- Ca3Mg4Sc (space group P4/mmm), (110) surface, 10.7 Å film: DFT (r2SCAN) calculated energy band gap 0.00 eV
- La2Rh2In (space group P4/mbm): r2SCAN+SOC density of states within about 0.4 eV of the Fermi energy 0.601 states/eV per atom